A15 PtTi<sub>3</sub>, substitutional rhenium impurity at the titanium site (Re<sub>Ti</sub>), 1 in every 24 substituted | MACE-MPA-0 (machine-learned potential) | substitution energy -0.01 eV
SnAuSc, thin (10-10)-oriented layer, slab thickness of about 8 Å, indexed in the ordered cell, Au atoms nearest the surface replaced with Ag | DFT (LDA) | electron work function 4.67 eV
BiSn<sub>3</sub>LiTe<sub>5</sub>(11-20) [R3m, No. 160], film 4.4 angstroms in thickness | DFT-r2SCAN | theoretical band gap 1.22 eV
InSe3 [P1] | mTASK | theoretical lowest direct bandgap 1.878 eV
Pt3AuZn2 [P4/mmm], neutral O interstitial, 24-atom cell | optPBE-vdW | electronic DOS in a window of about ±0.4 eV centered on the Fermi energy 0.368 states/eV per atom
Ca2AgAl7 [P4mm], Pb substituting for Ag, 1 in 4 | DFT-r2SCAN (remark: doubtful) | substitution energy 0.97 eV
RhIr<sub>3</sub>Nb<sub>4</sub> [Pmmm, No. 47] | r²SCAN+SOC | electronic DOS in a window of about ±0.4 eV centered on the Fermi energy 0.804 states/eV per atom
SnW<sub>2</sub>TaS<sub>8</sub>, neutral vacancy on the sulfur sublattice (V<sub>S</sub>) (next to 2 Sn and 1 W) in a sheet, 36-site supercell | optPBE-vdW (remark: doubtful) | electron work function 5.63 eV
SnGa<sub>4</sub>Pd<sub>3</sub>La<sub>2</sub> [P-4m2, No. 115], neutral native gallium interstitial (Ga<sub>i</sub>), 30-site supercell | DFT-r2SCAN | electronic DOS in a window of about ±0.4 eV centered on the Fermi energy 0.421 states/eV per atom
ZnNb [P4/nmm, No. 129] | HSE03 | cell volume per atom 17.0 Å³/atom
HgS [C2] | DFT-HSE06 | theoretical band gap 2.06 eV [expt.: HgS (P3121): band gap = 2.0 eV (red form)]
MnTlSbI<sub>6</sub> [P312, No. 149], neutral lithium interstitial defect (Li<sub>i</sub>), 27-site supercell | DFT-r2SCAN | maximum host-atom displacement 0.245 angstrom
WNi3 [Pm-3n] | DFT-r2SCAN | electronic DOS in a window of about ±0.4 eV centered on the Fermi energy 0.402 states/eV per atom
Mo<sub>2</sub>TiWS<sub>8</sub> [Pmm2, No. 25], neutral vacancy on the molybdenum sublattice (V<sub>Mo</sub>) (site 1 of 2), 24-site supercell | OFR2 | electronic DOS in a window of about ±0.4 eV centered on the Fermi energy 0.595 states/eV per atom
Pt<sub>2</sub>Ru<sub>5</sub>(010) [Immm, No. 71], film 9.5 angstroms in thickness | vdW-DF3-opt2 (remark: doubtful: it includes the strain energy of another functional's geometry) | specific surface energy 3.09 J m-2
NaSe [P63/mmc] | DFT-r2SCAN | cell volume per atom 25.2 Å³/atom
NbTi<sub>2</sub>CN<sub>2</sub>(100) [I4mm, No. 107], film 9.1 angstroms in thickness | r²SCAN+D3(BJ)-ATM | electronic DOS in a window of about ±0.2 eV centered on the Fermi energy 0.402 states/eV per atom
PdZrBa<sub>2</sub>O<sub>6</sub> [Fm-3m, No. 225], neutral vacancy on the zirconium sublattice (V<sub>Zr</sub>), 40-atom supercell, elemental reference states | DFT-r2SCAN | E<sub>f</sub> 14.83 eV
ZrCu<sub>2</sub>S<sub>3</sub>(001) [C2/m, No. 12], film 12.8 angstroms in thickness | r²SCAN+rVV10 | theoretical lowest direct bandgap 0.586 eV
Ge4S2SeTe [Cc], Sb substituting for Te, 1 in 4 | DFT-r2SCAN (remark: doubtful: it includes the strain energy of another functional's geometry) | substitution energy 1.02 eV
CuZrGe<sub>2</sub> [P4/nmm, No. 129], substitutional arsenic impurity at the germanium site (As<sub>Ge</sub>) (4-fold site), 1 in every 16 substituted | GAM (remark: doubtful: it includes the strain energy of another functional's geometry) | substitution energy 0.02 eV
Si<sub>2</sub>GeC<sub>2</sub> [Cm, No. 8] | PET-OMat-S (machine-learned potential) | incompressibility 156 GPa
CoFeSc<sub>4</sub>Si<sub>2</sub>Ge<sub>2</sub> [Cm, No. 8] | DFT-PBEsol | cell volume per atom 16.1 Å³/atom
Ca3Al3Si2NbO14 [P321], Hg substituting for Al, 1 in 6 | r²SCAN+rVV10 | total spin moment per cell 1 Bohr magnetons | max. atomic spin moment m<sub>s</sub> 0.242 Bohr magnetons
MgMnRh2 [P4/mmm], neutral Mn-on-Rh antisite, 32-atom cell | DFT-PBEsol | electronic DOS in a window of about ±0.4 eV centered on the Fermi energy 0.639 states/eV per atom | near-E<sub>F</sub> spin polarization -0.50 % | total spin moment per cell 3.893 Bohr magnetons | max. atomic spin moment m<sub>s</sub> 3.469 Bohr magnetons
Pt<sub>2</sub>CoW(100) [I4/mmm, No. 139], film 3.8 angstroms in thickness | DFT-PBEsol | theoretical band gap 0.00 eV
Fe<sub>4</sub>Ge(110) [I4/m, No. 87], film 13.1 angstroms in thickness | DFT-r2SCAN (remark: doubtful: it includes the strain energy of another functional's geometry) | specific surface energy 2.74 J m-2
HfTiNi4 [F-43m], neutral Ni vacancy, 24-atom cell | DFT-r2SCAN | mean outward relaxation of the nearest neighbours around the defect -0.047 angstrom | maximum host-atom displacement 0.184 angstrom
CdZn3Te4 [Pmm2] | DFT-PBEsol | hole effective mass m<sub>h</sub>* harmonically averaged over directions 0.191 m_e
NiRuY<sub>2</sub>(110) [Fm-3m, No. 225], film 9.5 angstroms in thickness | DFT-HSE06 | electron work function 3.38 eV
WMo3Se4Te4 [Cm], sheet, 1 layer | r²SCAN+D3(BJ)-ATM | hole effective mass m<sub>h</sub>* harmonically averaged over directions 0.686 m_e
NaO(010) [Immm, No. 71], film 4.8 angstroms in thickness | DFT (LDA) | conduction band minimum below the vacuum level 2.19 eV